Calculated properties

Pt2AuGa2 (P4/mbm), (100) surface, 14.8 Å film / DFT-HSE06 / work function: 4.93 eV
Pt5Ag6, (100)-oriented film, ~9 Å thick ({211} of the parent cubic lattice), outermost Pt replaced by Au / DFT-PBEsol / work function: 4.93 eV